Calculated properties

Q: What does r2SCAN molecular dynamics give for the Se primary knock-on atom (PKA) in WSe₂ (2H, atom with 3 W neighbours, 150-atom supercell, 0 K, lattice constants from r2SCAN+rVV10, PKA direction ≈3° from [0001], 47° from the direction to a bonded neighbour, path passing 0.2 Å from the Se atom 3.3 Å along it, one MD run with a 42.8 eV PKA)?
A: The PKA displacement at t = 5.55 fs is 0.56 angstrom, the PKA displacement at t = 9.05 fs is 0.89 angstrom, the PKA displacement at t = 12.86 fs is 1.23 angstrom, the PKA displacement at t = 18.88 fs is 1.66 angstrom, the PKA displacement at t = 27.62 fs is 2.01 angstrom and the PKA displacement at t = 41.89 fs is 2.19 angstrom.

Q: What does LAK on r2SCAN+rVV10 geometries give for 2H-WSe2 (P63/mmc) with Br on 1% of the Se sites (3.2×10²⁰ cm⁻³) (bulk layered crystal, periodic array of neutral dopants, at the undoped r2SCAN+rVV10 lattice, no spin-orbit coupling) (remark: not checked against measurements)?
A: The Fermi energy measured from the bottom of the conduction band for rigid filling of the undoped host bands with as many electrons is 0.101 eV and the Fermi-level DOS of the undoped crystal in the rigid-band approximation (RBA) at the same electron density n is 5e+21 per eV per cm³.

Q: What does r2SCAN+rVV10 give for the ligand transfer O* + MoF6 → O-MoF5* + F*, which hands F to a top Mg atom (originally bonded to 5 O) on pristine MgO(100) surface (cell area 1.41 nm²) (remark: includes a rearrangement of the surface; its electronic state is in doubt; the path was followed in a higher electronic state)?
A: The new fluorine–magnesium bond length in the product is 1.92 angstrom and the new molybdenum–oxygen bond length in the product is 1.81 angstrom.

Q: What does r2SCAN+rVV10 on rescaled rev-vdW-DF2 geometries give for Ni in place of one N atom 4.8 Å below the N-terminated ε-TaN(10-11) surface (remark: the same calculation in rev-vdW-DF2 missed its lab check on pure metals)?
A: The substitution energy (Ni taken from ferromagnetic solid Ni, N returned to gaseous NH3 minus 3/2 H2) is 5.93 eV.